Computed values

At the r2SCAN meta-GGA level, MgAg2SnSe4 (magnesium silver tin selenide) (space group I-42m) (+0.75% biaxial strain in the (110) plane) shows a calculated E_g^dir of 0.413 eV.

At the GGA-PBEsol level, NbFeBC (space group P4/nmm) (on the lattice of HfFeBC) shows a density of states within about 0.2 eV of the Fermi energy of 0.479 states/eV per atom, a spin polarization near the Fermi level of -0.65 %, a maximum local spin moment of 1.698 Bohr magnetons, an E_MCA (positive: easy axis, negative: easy plane) of 0.100 meV atom⁻¹, a magnetocrystalline anisotropy energy density (positive for an easy axis) of 1.552 MJ/m³ and an orbital magnetic moment μ_L of the most magnetic species of 0.042 Bohr magnetons.